Simulation summary

With SOGGA, we obtain for a thin film exposing the (100) face of YRu2GeSi (about 8 Å thick, with Fe for the outermost Ru) a density of states within about 0.2 eV of the Fermi energy of 0.800 states/eV per atom, a spin polarisation near the Fermi level of -29.72 % and a maximum local spin moment of 2.228 μ_B.

With HSEsol, we obtain for the Y3Au2Zn(1 1 0) surface (space group P4/mmm) (5.0 Å film) a density of states within about 0.2 eV of the Fermi energy of 0.821 states/eV per atom.

With PBEsol, we obtain for YV2Al4 (space group I4/mmm) a density of states within about 0.2 eV of the Fermi energy of 0.597 states/eV per atom.

Calculations on the ordered Hf0.5Zr0.5B2(11-20) surface (space group P6/mmm) (9.4 Å film) with optB88-vdW yield a density of states within about 0.2 eV of the Fermi energy of 0.460 states/eV per atom.

Calculations on the double perovskite Ba2YMoO6(1 1 0) surface (11.8 Å film) with LDA yield a density of states within about 0.2 eV of the Fermi energy of 0.490 states/eV per atom.

With PBEsol, we obtain for HfNiGe2 (space group Pmn21) a density of states within about 0.2 eV of the Fermi energy of 0.386 states/eV per atom.

Calculations on Ba6Mg2In (space group Fmmm) with HSEsol yield a density of states within about 0.2 eV of the Fermi energy of 0.792 states/eV per atom.

With HSE06, we obtain for the Ba2SnBi2(1 0 0) surface (space group P4/mbm) (16.8 Å film) a density of states within about 0.2 eV of the Fermi energy of 0.304 states/eV per atom.

With r²SCAN+D3(BJ), we obtain for the ScZr5N6(0 1 0) surface (space group C2/m) (14.5 Å film) (remark: doubtful) a density of states within about 0.2 eV of the Fermi energy of 0.333 states/eV per atom.

Calculations on CaMgPt2Al (space group I-4m2) with LDA yield a density of states within about 0.2 eV of the Fermi energy of 0.410 states/eV per atom.

With EV93, we obtain for the Nb4W3(0 1 0) surface (space group Cm) (6.4 Å film) a density of states within about 0.2 eV of the Fermi energy of 1.169 states/eV per atom.

With r2SCAN, we obtain for WMoSiGe3 (space group Cm) a density of states within about 0.2 eV of the Fermi energy of 0.137 states/eV per atom.

Calculations on the CaAuAgIn(1 1 0) surface (space group F-43m) (4.9 Å film) with r²SCAN+rVV10 yield a density of states within about 0.2 eV of the Fermi energy of 0.515 states/eV per atom.

With r²SCAN+SOC, we obtain for the Hf2AlC MAX phase(11-20) surface (space group P63/mmc) (8.1 Å film) a density of states within about 0.2 eV of the Fermi energy of 0.638 states/eV per atom.

With WC, we obtain for the HfPd2Si2(1 0 0) surface (space group I4/mmm) (3.9 Å film) a density of states within about 0.2 eV of the Fermi energy of 0.443 states/eV per atom.

With vdW-DF2, we obtain for the Ag2Al(1 1 0) surface (space group C2/c) (8.2 Å film) (remark: doubtful: a label or description may not fit the structure that was computed) a density of states within about 0.2 eV of the Fermi energy of 0.242 states/eV per atom.